Relaxed structures from a DFT study of these cases:
- a Si vacancy with added 2 H near the interface of SiO2 on the polar faces of 4H-SiC
- a Si vacancy near the interface of SiO2 on the polar faces of 4H-SiC

They can include metastable forms and reference structures, such as a clean host or a free molecule. Learned potentials proposed many of the starting structures, and made any amorphous part.

A periodic cell (C91H10O63Si119, charge -2), relaxed in r2SCAN:
283
Lattice="11.0972 0 0 -0.4268 11.089 0 -0.8096 0.6209 25.9901" pbc="T T T"
C 4.061 4.615 0.494
C 4.935 1.609 0.613
C 3.166 7.617 0.631
C 7.947 1.035 0.724
C 1.874 2.37 0.744
C 0.961 5.291 0.717
C 6.148 6.852 0.699
C 8.263 9.022 0.69
C 2.306 10.55 0.744
C 10.839 0.103 0.752
C 9.998 3.043 0.769
C 7.021 3.88 0.775
C 9.171 6.058 0.806
C 0.171 8.279 0.793
C 5.295 9.801 0.769
Si 3.62 2.877 1.215
Si 2.746 5.839 1.163
Si 6.583 2.163 1.344
Si 5.729 5.119 1.299
Si 4.869 8.075 1.337
Si 1.883 8.809 1.34
Si 7.02 10.313 1.266
Si 1.447 0.651 1.373
Si 0.593 3.568 1.375
Si 8.724 4.309 1.389
Si -0.237 6.575 1.43
Si 7.842 7.314 1.351
Si 9.97 9.491 1.373
Si 4.025 11.029 1.351
Si 9.619 1.357 1.484
C 3.603 2.884 3.144
C 2.732 5.831 3.113
C 1.448 0.658 3.248
C 6.573 2.141 3.226
C 0.598 3.599 3.248
C 5.71 5.102 3.19
C 7.857 7.311 3.227
C 4.86 8.063 3.213
C 1.884 8.797 3.223
C 9.979 9.512 3.249
C 7.015 10.303 3.182
C 4.016 11.025 3.227
C 9.581 1.378 3.316
C 8.717 4.347 3.256
C -0.242 6.562 3.279
Si 5.288 3.376 3.841
Si 2.321 4.113 3.815
Si 4.428 6.332 3.826
Si 6.572 8.563 3.842
Si 6.15 0.419 3.861
Si 3.164 1.167 3.854
Si 0.189 1.886 3.918
Si 8.277 2.623 3.889
Si 10.426 4.835 3.893
Si 7.419 5.586 3.859
Si 1.476 7.062 3.85
Si 9.562 7.796 3.892
Si 3.585 9.298 3.866
Si 0.596 10.018 3.881
Si 8.705 10.742 3.899
C 6.141 0.408 5.746
C 5.284 3.372 5.734
C 2.315 4.115 5.721
C 7.415 5.588 5.742
C 4.424 6.335 5.72
C 1.465 7.066 5.738
C 6.563 8.558 5.732
C 3.154 1.164 5.75
C 0.172 1.891 5.786
C 8.27 2.622 5.761
C 10.417 4.842 5.764
C 9.558 7.8 5.767
C 3.577 9.296 5.752
C 0.589 10.023 5.768
C 8.696 10.747 5.772
Si 1.449 0.661 6.412
Si 9.551 1.386 6.396
Si 6.557 2.129 6.382
Si 3.583 2.885 6.39
Si 0.611 3.623 6.39
Si 8.7 4.352 6.381
Si 5.7 5.104 6.367
Si 2.731 5.835 6.386
Si -0.244 6.572 6.384
Si 7.837 7.321 6.379
Si 4.854 8.06 6.38
Si 1.874 8.792 6.396
Si 9.978 9.524 6.415
Si 6.988 10.27 6.409
Si 4.006 11.018 6.396
C 8.698 4.347 8.244
C 5.69 5.107 8.237
C -0.246 6.578 8.249
C 7.828 7.328 8.241
C 1.437 0.665 8.294
C 9.545 1.384 8.256
C 6.547 2.123 8.251
C 3.575 2.882 8.28
C 0.61 3.626 8.262
C 2.719 5.834 8.27
C 4.846 8.06 8.259
C 1.861 8.794 8.272
C 9.969 9.529 8.29
C 6.981 10.276 8.286
C 3.995 11.018 8.28
Si 6.958 3.854 8.845
Si 9.127 6.106 8.85
Si 7.841 0.915 8.936
Si 4.849 1.649 8.942
Si 1.871 2.396 8.937
Si 10.005 3.096 8.87
Si 3.994 4.609 8.923
Si 1.015 5.346 8.937
Si 6.127 6.832 8.908
Si 3.141 7.562 8.924
Si 0.151 8.297 8.929
Si 8.252 9.039 8.947
Si 5.275 9.781 8.936
Si 2.291 10.516 8.924
Si 10.388 11.255 8.936
C 10.02 3.077 10.722
C 6.944 3.849 10.687
C 9.118 6.107 10.675
C 7.838 0.923 10.819
C 1.864 2.401 10.838
C 3.99 4.612 10.821
C 1.008 5.343 10.849
C 6.113 6.832 10.776
C 3.131 7.567 10.794
C 0.132 8.292 10.813
C 8.237 9.039 10.827
C 5.263 9.789 10.811
C 2.275 10.519 10.803
C -0.721 11.259 10.825
C 4.841 1.654 10.858
Si 8.7 4.348 11.117
Si 1.418 0.662 11.422
Si 5.731 5.107 11.381
Si -0.325 6.56 11.45
Si 1.841 8.786 11.437
Si 9.533 1.411 11.503
Si 6.576 2.165 11.457
Si 3.561 2.903 11.492
Si 0.561 3.619 11.483
Si 2.726 5.86 11.48
Si 7.815 7.294 11.484
Si 4.856 8.071 11.501
Si 9.937 9.525 11.459
Si 6.959 10.268 11.53
Si 3.984 10.989 11.459
C 8.711 4.274 12.833
C 1.415 0.664 13.284
C 5.771 5.091 13.253
C 7.901 7.153 13.264
C 4.737 8.061 13.297
C 1.794 8.808 13.31
C 9.922 9.54 13.335
C 6.964 10.42 13.319
C 6.556 2.215 13.404
C 0.531 3.621 13.441
C 2.757 5.847 13.42
C -0.33 6.541 13.356
C 3.962 10.991 13.365
C 9.552 1.427 13.511
C 3.536 2.918 13.455
Si 6.132 0.425 13.841
Si 7.625 5.453 13.757
Si 4.574 6.402 13.796
Si 3.11 1.138 13.893
Si 8.324 2.862 13.908
Si 5.296 3.454 13.929
Si 10.144 4.796 13.865
Si 1.367 7.077 13.92
Si 9.421 7.787 13.902
Si 0.527 10.021 13.908
Si 0.184 1.871 14.019
Si 2.216 4.188 14.05
Si 3.529 9.182 13.968
Si 8.586 10.724 13.986
C 8.673 4.399 15.153
H 1.214 7.166 15.37
O 9.269 7.902 15.541
O 5.722 0.624 15.636
O 3.032 0.967 15.572
O 5.442 3.699 15.58
O 5.142 6.335 15.615
O 3.33 8.989 15.634
O 0.648 10.211 15.563
O 8.509 10.447 15.633
H 4.723 0.669 15.717
O 0.507 1.672 15.687
O 2.057 4.42 15.702
H 5.655 7.157 15.897
Si 1.576 0.519 16.224
H 8.665 4.463 16.238
Si 8.351 8.978 16.349
Si 5.311 4.939 16.578
O 6.816 8.498 16.657
H 10.494 1.737 17.041
O 2.49 6.758 17.031
Si 2.452 5.152 17.089
Si 3.137 8.259 17.078
Si 6.312 0.911 17.202
O 7.542 1.943 17.216
O 3.971 4.704 17.432
O 6.404 5.222 17.717
O 4.611 8.129 17.703
O 4.994 1.636 17.808
O 9.076 9.03 17.822
O 6.277 10.596 17.793
O 1.339 11.497 17.825
O 10.094 1.54 17.905
O 2.13 9.065 18.061
Si 5.932 8.995 18.197
Si 8.71 2.201 18.333
O 1.589 4.598 18.347
O 8.862 3.805 18.535
O 9.115 6.493 18.713
Si 1.605 10.315 18.937
Si 8.594 8.02 18.983
O 6.989 8.116 19.133
Si 4.642 2.278 19.261
O 3.069 2.622 19.347
Si 5.997 5.099 19.328
Si 8.832 5.111 19.493
O 5.506 3.583 19.587
O 5.08 9.601 19.604
O 8.223 1.482 19.711
Si 1.948 3.725 19.672
H 4.995 6.071 19.746
O 0.22 10.075 19.733
O 2.704 10.631 20.096
O 0.599 2.997 20.202
O 7.367 5.25 20.171
O 5.096 1.161 20.314
O 9.27 8.508 20.366
Si 4.306 10.661 20.47
O 9.908 4.885 20.674
O 2.473 4.684 20.9
Si -0.88 9.709 20.852
Si 8.717 1.165 21.219
Si -0.45 3.59 21.298
O 9.3 10.983 21.266
O 9.577 2.464 21.697
O 1.066 6.701 21.791
O 4.741 10.494 22.049
O 7.411 0.946 22.172
Si 1.676 5.252 22.197
O -0.131 9.089 22.161
O 0.463 4.19 22.521
Si 0.213 7.652 22.788
Si 5.664 11.466 22.966
O 9.966 6.819 23.208
O 2.561 5.488 23.529
O 5.147 1.469 23.694
O 8.825 4.46 24.082
O 1.151 7.876 24.095
O 4.18 3.676 24.215
O 9.726 2.021 24.309
O 5.096 5.984 24.311
O 3.935 8.177 24.273
O 6.667 8.249 24.278
O 2.373 10.106 24.323
O 8.721 10.354 24.331
O 6.189 10.674 24.271
O -0.007 11.259 24.32
O 2.613 1.585 24.355
Si 9.58 5.879 24.462
Si 3.712 5.145 24.614
Si 4.098 2.161 24.699
Si 5.319 7.509 24.825
Si 2.445 8.556 24.781
Si 7.313 9.672 24.827
Si 1.492 11.318 24.893
Si 9.622 11.622 24.881
Si 8.77 3.123 25.034
O 7.397 2.162 25.309
O -0.109 5.651 25.277
O 8.53 6.754 25.345
H 0.977 3 25.639
H 6.243 4.49 25.672
H -0.661 8.855 25.688
H 4.458 10.432 25.666

A periodic cell (C91H10O63Si119, charge +4), relaxed in HSE06:
283
Lattice="11.0972 0 0 -0.4268 11.089 0 -0.8096 0.6209 25.9901" pbc="T T T"
C 4.058 4.636 0.513
C 3.153 7.63 0.614
C 7.953 1.052 0.745
C 4.931 1.635 0.655
C 0.963 5.306 0.729
C 6.147 6.872 0.71
C 8.268 9.038 0.719
C 10.844 0.123 0.776
C 1.881 2.389 0.773
C 10.005 3.058 0.796
C 7.026 3.899 0.793
C 9.176 6.074 0.815
C 0.174 8.298 0.813
C 5.296 9.824 0.791
C 2.31 10.569 0.765
Si 3.623 2.903 1.24
Si 2.745 5.858 1.168
Si 5.732 5.139 1.303
Si 4.863 8.093 1.329
Si 1.886 8.827 1.342
Si 7.025 10.335 1.279
Si 1.453 0.671 1.388
Si 6.59 2.185 1.362
Si 0.6 3.586 1.391
Si 8.729 4.328 1.4
Si -0.232 6.593 1.441
Si 7.846 7.328 1.357
Si 9.976 9.509 1.387
Si 4.026 11.049 1.369
Si 9.624 1.373 1.507
C 2.745 5.857 3.127
C 3.615 2.912 3.171
C 5.721 5.125 3.207
C 7.869 7.331 3.244
C 4.868 8.085 3.221
C 1.899 8.818 3.237
C 7.027 10.325 3.202
C 1.461 0.681 3.272
C 9.595 1.401 3.345
C 6.586 2.165 3.251
C 0.612 3.623 3.273
C 8.73 4.37 3.276
C -0.228 6.585 3.299
C 9.994 9.535 3.271
C 4.027 11.05 3.252
Si 5.303 3.402 3.843
Si 2.335 4.141 3.816
Si 4.44 6.355 3.818
Si 1.492 7.086 3.845
Si 6.583 8.585 3.829
Si 6.164 0.443 3.86
Si 3.177 1.195 3.853
Si 0.204 1.911 3.921
Si 8.291 2.647 3.89
Si 10.439 4.858 3.891
Si 7.431 5.608 3.854
Si 9.575 7.817 3.886
Si 3.599 9.321 3.859
Si 0.613 10.04 3.878
Si 8.719 10.764 3.897
C 2.338 4.148 5.741
C 4.447 6.362 5.735
C 6.584 8.583 5.742
C 6.164 0.436 5.763
C 3.176 1.197 5.765
C 0.193 1.919 5.806
C 8.29 2.65 5.78
C 5.307 3.401 5.756
C 10.437 4.869 5.78
C 7.437 5.614 5.757
C 1.49 7.094 5.753
C 9.58 7.825 5.781
C 3.602 9.324 5.766
C 0.616 10.049 5.785
C 8.719 10.773 5.788
Si 7.86 7.346 6.348
Si 1.475 0.692 6.392
Si 9.572 1.415 6.376
Si 6.58 2.158 6.368
Si 3.605 2.917 6.377
Si 0.636 3.652 6.373
Si 8.723 4.378 6.363
Si 5.723 5.133 6.351
Si 2.757 5.866 6.374
Si -0.217 6.597 6.358
Si 4.878 8.086 6.354
Si 1.903 8.819 6.378
Si 10.005 9.551 6.388
Si 7.01 10.297 6.38
Si 4.027 11.05 6.372
C 7.863 7.353 8.249
C 1.47 0.702 8.299
C 9.568 1.414 8.267
C 6.577 2.154 8.273
C 3.607 2.92 8.295
C 0.642 3.659 8.272
C 8.729 4.378 8.263
C 5.722 5.142 8.258
C 2.756 5.873 8.297
C -0.209 6.606 8.254
C 4.883 8.092 8.271
C 1.904 8.825 8.291
C 10.005 9.56 8.296
C 7.009 10.303 8.295
C 4.022 11.055 8.285
Si 10.041 3.126 8.836
Si 6.987 3.887 8.826
Si 9.172 6.131 8.799
Si 7.867 0.941 8.902
Si 4.873 1.687 8.918
Si 1.905 2.432 8.914
Si 4.029 4.642 8.91
Si 1.054 5.376 8.911
Si 6.161 6.862 8.865
Si 3.187 7.598 8.905
Si 0.196 8.325 8.885
Si 8.291 9.07 8.879
Si 5.293 9.82 8.882
Si 2.32 10.557 8.897
Si -0.67 11.295 8.893
C 10.055 3.111 10.715
C 6.98 3.887 10.699
C 9.18 6.132 10.669
C 1.904 2.448 10.844
C 4.039 4.659 10.845
C 6.173 6.878 10.815
C 3.204 7.616 10.845
C 0.19 8.325 10.797
C 8.281 9.061 10.828
C 5.278 9.841 10.795
C 2.306 10.57 10.806
C -0.681 11.303 10.806
C 7.862 0.938 10.854
C 4.868 1.699 10.867
C 1.06 5.383 10.862
Si 8.739 4.364 11.068
Si 7.907 7.302 11.272
Si 1.453 0.719 11.398
Si 9.575 1.446 11.434
Si 6.59 2.201 11.425
Si 5.767 5.137 11.375
Si -0.251 6.601 11.396
Si 4.91 8.142 11.423
Si 1.892 8.845 11.393
Si 10.013 9.572 11.362
Si 6.967 10.29 11.395
Si 3.993 11.059 11.438
Si 3.595 2.95 11.485
Si 0.603 3.651 11.453
Si 2.78 5.899 11.47
C 8.767 4.336 12.803
O 8.083 7.087 13.097
C 9.962 9.573 13.247
C 1.433 0.724 13.283
C 5.851 5.191 13.29
C 1.864 8.85 13.283
C 6.877 10.199 13.336
C 6.606 2.232 13.383
C 0.564 3.661 13.439
C 2.836 5.964 13.415
C -0.304 6.581 13.354
C 5.049 8.261 13.428
C 3.97 11.068 13.389
C 9.535 1.457 13.463
C 3.581 2.996 13.474
Si 7.669 5.398 13.745
Si 9.529 7.845 13.84
Si 6.089 0.516 13.942
Si 8.343 2.901 13.867
Si 10.21 4.819 13.852
Si 1.424 7.14 13.914
C 6.276 8.975 13.937
Si 0.59 10.087 13.871
Si 8.659 10.774 13.914
Si 3.119 1.228 13.951
Si 0.185 1.905 14.014
Si 5.343 3.489 13.965
Si 2.26 4.265 14.049
Si 4.639 6.442 13.981
Si 3.515 9.337 13.997
C 8.72 4.501 15.135
O 6.771 8.523 15.067
H 1.235 7.264 15.362
O 0.648 10.218 15.532
O 8.626 10.375 15.526
O 6.091 0.427 15.557
O 2.922 1.076 15.587
O 5.544 3.71 15.597
O 4.911 6.298 15.638
O 3.325 8.986 15.627
O 0.35 1.65 15.717
O 1.976 4.536 15.666
Si 8.401 8.77 15.684
Si 1.52 0.553 16.207
H 8.671 4.578 16.219
Si 5.221 4.958 16.557
H 5.069 7.574 16.979
Si 2.964 8.295 17.04
Si 6.295 0.736 17.104
H -0.549 1.827 17.074
Si 2.391 5.155 17.099
O 2.428 6.789 17.103
O 7.648 1.638 17.241
O 8.569 8.359 17.194
O 3.886 4.64 17.394
O 4.604 8.152 17.629
O 5.024 1.517 17.706
O 6.261 5.342 17.726
O 1.642 0.443 17.81
O 6.114 10.371 17.808
O 10.185 1.798 18.017
O 2.187 9.184 18.095
O 1.519 4.585 18.323
Si 8.546 2.151 18.453
O 8.603 3.733 18.597
H -0.249 2.149 18.68
O 8.957 6.345 18.729
Si 8.381 7.843 18.72
Si 5.639 9.098 18.651
O 6.774 8.026 18.958
Si 1.5 10.395 18.965
Si 4.599 2.206 19.124
O 3.028 2.58 19.196
Si 5.861 5.048 19.329
O 5.508 3.482 19.413
Si 1.931 3.682 19.629
Si 8.663 5.021 19.605
O 0.075 10.117 19.614
O 8.225 1.305 19.75
H 4.791 5.929 19.785
O 9.093 8.699 19.837
O 4.728 9.499 19.864
O 0.513 2.944 20.043
O 5.02 1.109 20.212
O 7.194 5.244 20.224
O 2.504 10.725 20.188
O 9.792 4.745 20.694
Si 10.084 9.624 20.712
Si 4.061 10.754 20.672
O 2.471 4.565 20.868
Si 8.675 1.044 21.312
Si -0.471 3.489 21.293
O 9.193 10.829 21.302
O 9.608 2.318 21.656
O 1.04 6.559 21.736
O -0.285 8.828 21.884
O 7.332 0.911 22.181
Si 1.695 5.154 22.193
O 4.59 10.611 22.169
O 0.504 4.044 22.445
Si 0.199 7.537 22.725
Si 5.622 11.502 23.088
O 9.97 6.729 23.198
O 2.55 5.439 23.512
O 5.167 1.533 23.784
O 1.167 7.927 23.953
O 8.831 4.446 24.11
O 4.174 3.696 24.245
O 9.714 2.02 24.312
O 5.072 6.009 24.314
O 3.933 8.202 24.268
O 6.671 8.257 24.294
O 2.361 10.13 24.327
O 8.709 10.374 24.348
O 6.173 10.658 24.314
O -0.011 11.265 24.335
O 2.613 1.602 24.378
Si 9.574 5.862 24.503
Si 3.706 5.16 24.634
Si 2.432 8.573 24.749
Si 4.074 2.201 24.762
Si 5.31 7.528 24.833
Si 7.321 9.668 24.861
Si 1.487 11.337 24.915
Si 9.623 11.632 24.908
Si 8.775 3.117 25.069
O -0.103 5.688 25.304
O 7.416 2.152 25.356
O 8.536 6.755 25.368
H 0.991 3.018 25.668
H 6.249 4.508 25.689
H -0.66 8.875 25.708
H 4.452 10.458 25.689

A periodic cell (C91H10O63Si119, charge +3, net moment 1 μB), relaxed in HSE06:
283
Lattice="11.0972 0 0 -0.4268 11.089 0 -0.8096 0.6209 25.9901" pbc="T T T"
C 4.042 4.617 0.508
C 3.133 7.599 0.59
C 7.952 1.023 0.742
C 4.918 1.623 0.661
C 0.954 5.279 0.726
C 6.135 6.845 0.693
C 8.259 9.011 0.702
C 10.84 0.094 0.768
C 1.877 2.361 0.771
C 10.006 3.028 0.795
C 7.021 3.871 0.781
C 9.169 6.047 0.806
C 0.166 8.269 0.807
C 5.29 9.8 0.781
C 2.305 10.541 0.764
Si 3.614 2.883 1.244
Si 2.735 5.833 1.168
Si 5.724 5.111 1.288
Si 7.837 7.3 1.342
Si 4.851 8.066 1.311
Si 1.879 8.798 1.335
Si 7.021 10.305 1.274
Si 1.449 0.642 1.385
Si 6.587 2.157 1.354
Si 0.597 3.558 1.389
Si 8.727 4.298 1.391
Si -0.24 6.564 1.437
Si 9.969 9.479 1.377
Si 4.022 11.026 1.363
Si 9.623 1.343 1.504
C 2.747 5.825 3.124
C 6.591 2.131 3.243
C 3.617 2.881 3.172
C 5.724 5.092 3.196
C 7.869 7.298 3.232
C 4.867 8.052 3.206
C 1.901 8.785 3.23
C 7.029 10.291 3.196
C 4.03 11.018 3.246
C 1.465 0.648 3.268
C 9.6 1.367 3.341
C 0.617 3.59 3.27
C 8.733 4.335 3.268
C -0.226 6.551 3.294
C 9.995 9.501 3.263
Si 5.308 3.368 3.839
Si 2.34 4.109 3.818
Si 7.435 5.573 3.845
Si 4.445 6.322 3.812
Si 1.496 7.053 3.842
Si 6.585 8.55 3.821
Si 6.168 0.408 3.857
Si 3.182 1.161 3.853
Si 0.209 1.875 3.92
Si 8.296 2.611 3.886
Si 10.443 4.823 3.887
Si 9.577 7.783 3.88
Si 3.603 9.287 3.855
Si 0.617 10.005 3.874
Si 8.723 10.728 3.895
C 2.351 4.11 5.738
C 7.449 5.574 5.748
C 4.462 6.324 5.727
C 1.504 7.055 5.747
C 6.595 8.544 5.734
C 6.175 0.396 5.758
C 3.188 1.156 5.764
C 0.206 1.877 5.802
C 8.302 2.608 5.774
C 5.32 3.362 5.75
C 10.45 4.828 5.774
C 9.591 7.786 5.773
C 3.614 9.285 5.76
C 0.628 10.008 5.781
C 8.73 10.731 5.783
Si 5.737 5.093 6.349
Si 7.871 7.306 6.344
Si 1.488 0.649 6.395
Si 9.584 1.372 6.376
Si 6.593 2.116 6.369
Si 3.62 2.876 6.378
Si 0.65 3.61 6.37
Si 8.736 4.336 6.357
Si 2.774 5.828 6.373
Si -0.202 6.558 6.353
Si 4.891 8.047 6.355
Si 1.918 8.778 6.38
Si 10.018 9.51 6.387
Si 7.021 10.256 6.382
Si 4.041 11.009 6.378
C -0.185 6.562 8.244
C 7.882 7.308 8.242
C 1.49 0.653 8.3
C 9.587 1.365 8.264
C 6.596 2.106 8.268
C 3.629 2.873 8.292
C 0.665 3.61 8.262
C 8.749 4.327 8.251
C 5.744 5.096 8.251
C 2.783 5.832 8.291
C 4.905 8.049 8.267
C 1.928 8.78 8.29
C 10.025 9.513 8.292
C 7.027 10.258 8.294
C 4.044 11.008 8.288
Si 10.065 3.076 8.831
Si 7.007 3.838 8.823
Si 9.195 6.08 8.783
Si 7.885 0.895 8.912
Si 4.896 1.638 8.928
Si 1.929 2.383 8.916
Si 4.052 4.595 8.911
Si 1.083 5.326 8.897
Si 6.178 6.817 8.867
Si 3.216 7.556 8.919
Si 0.221 8.282 8.885
Si 8.311 9.026 8.881
Si 5.315 9.771 8.901
Si 2.345 10.51 8.908
Si -0.649 11.246 8.897
C 9.213 6.073 10.643
C 10.088 3.053 10.705
C 7.006 3.832 10.69
C 1.935 2.392 10.84
C 4.07 4.606 10.838
C 1.102 5.322 10.831
C 6.199 6.826 10.805
C 0.222 8.276 10.798
C 8.308 9.01 10.822
C 5.31 9.787 10.809
C 2.339 10.518 10.812
C -0.655 11.248 10.812
C 7.887 0.89 10.856
C 4.896 1.646 10.874
C 3.245 7.572 10.856
Si 8.767 4.305 11.051
Si 7.931 7.245 11.239
Si -0.205 6.532 11.349
Si 1.484 0.664 11.407
Si 9.599 1.392 11.441
Si 6.614 2.151 11.446
Si 0.638 3.597 11.444
Si 5.798 5.085 11.373
Si 1.93 8.796 11.416
Si 10.034 9.52 11.368
Si 6.995 10.243 11.434
Si 3.626 2.899 11.496
Si 2.817 5.85 11.466
Si 4.961 8.094 11.491
Si 4.027 11.003 11.469
C 8.799 4.264 12.784
O 8.148 7.019 13.029
C 1.459 0.664 13.284
C 5.886 5.141 13.275
C -0.238 6.492 13.291
C 1.905 8.803 13.302
C 9.974 9.494 13.283
C 6.907 10.206 13.345
C 6.626 2.194 13.406
C 0.604 3.605 13.421
C 2.874 5.911 13.392
C 4.005 11.014 13.407
C 9.572 1.394 13.464
C 3.611 2.948 13.48
C 5.119 8.211 13.506
Si 9.607 7.73 13.649
Si 7.696 5.315 13.727
Si 10.246 4.744 13.818
Si 8.371 2.833 13.862
Si 1.474 7.084 13.898
Si 0.622 10.025 13.894
Si 8.647 10.714 13.914
Si 6.129 0.462 13.976
Si 3.153 1.171 13.96
Si 0.215 1.854 14.006
Si 5.372 3.455 13.99
Si 4.681 6.411 13.97
Si 2.295 4.225 14.051
C 6.399 8.943 14.07
Si 3.583 9.269 14.06
C 8.761 4.436 15.112
O 8.931 7.682 15.22
H 1.229 7.171 15.339
O 0.626 10.202 15.543
O 8.435 10.269 15.507
O 6.074 0.391 15.602
O 2.925 1.044 15.59
O 5.559 3.708 15.616
O 4.925 6.259 15.592
Si 7.609 8.872 15.629
O 0.355 1.632 15.703
O 1.988 4.531 15.655
O 3.313 9 15.671
H 9.399 7.359 16.001
Si 1.519 0.536 16.21
H 8.705 4.514 16.195
Si 5.218 4.985 16.558
H -0.583 1.828 17.078
Si 2.398 5.199 17.081
O 2.405 6.817 17.079
Si 3.056 8.306 17.131
O 7.712 8.368 17.141
Si 6.235 0.72 17.16
O 7.596 1.641 17.242
O 3.88 4.655 17.391
O 4.98 1.565 17.718
O 6.257 5.346 17.735
O 1.616 0.479 17.81
O 4.52 8.204 17.793
O 10.135 1.83 18.01
O 6.001 10.406 17.95
O 2.095 9.192 18.089
O 1.495 4.628 18.293
Si 8.492 2.227 18.417
O 8.584 3.819 18.494
O 8.796 6.483 18.641
H -0.294 2.178 18.669
Si 8.068 7.939 18.694
Si 5.452 9.088 18.758
Si 1.477 10.416 18.957
Si 4.555 2.255 19.131
O 2.983 2.626 19.188
Si 5.817 5.092 19.325
O 6.599 8.092 19.327
O 5.462 3.528 19.436
Si 8.608 5.113 19.506
O 9.036 8.887 19.523
Si 1.892 3.732 19.6
O 0.049 10.196 19.627
O 8.154 1.45 19.751
H 4.75 5.968 19.789
O 0.468 2.999 20.015
O 4.643 9.574 20.027
O 7.169 5.267 20.205
O 2.432 10.819 20.201
O 4.96 1.189 20.251
O 9.763 4.826 20.577
Si 9.971 9.672 20.588
Si 3.975 10.849 20.728
O 2.425 4.611 20.852
Si -0.529 3.572 21.233
O 9.101 10.877 21.23
Si 8.622 1.122 21.287
O 9.566 2.394 21.641
O 1.006 6.626 21.695
O -0.506 8.779 21.769
O 7.301 0.972 22.191
Si 1.647 5.216 22.161
O 4.467 10.761 22.25
O 0.428 4.135 22.401
Si 0.11 7.577 22.659
Si 5.601 11.56 23.108
O 9.94 6.707 23.184
O 2.495 5.498 23.496
O 5.234 1.607 23.883
O 1.083 8.007 23.885
O 8.833 4.42 24.114
O 4.045 3.69 24.215
O 3.888 8.142 24.246
O 9.738 1.997 24.302
O 5.047 5.972 24.308
O 6.64 8.238 24.283
O 2.381 10.113 24.337
O 8.697 10.351 24.338
O 6.162 10.645 24.284
O -0.012 11.217 24.335
O 2.613 1.564 24.373
Si 9.571 5.843 24.493
Si 3.648 5.167 24.612
Si 2.388 8.546 24.713
Si 4.048 2.207 24.776
Si 5.282 7.498 24.813
Si 7.3 9.652 24.839
Si 1.486 11.305 24.913
Si 9.621 11.601 24.896
Si 8.794 3.086 25.064
O -0.104 5.679 25.297
O 7.452 2.104 25.357
O 8.529 6.732 25.361
H 0.991 2.99 25.667
H 6.245 4.478 25.676
H -0.664 8.843 25.702
H 4.448 10.439 25.679
